Computed values

| compound | system | theory | average Born effective charge of Ti [e] | average Born effective charge of Zr [e] | average Born effective charge of O [e] |
|---|---|---|---|---|---|
| tetragonal (P42/nmc) ZrO2 with Ti on 6.25% of the cation sites | clamped to the polar phase's (111) plane at -1% biaxial strain, in its own lowest orientation, one quasi-random Zr30Ti2O64 cell | r²SCAN+rVV10 | 5.15 | 5.45 | -2.71 |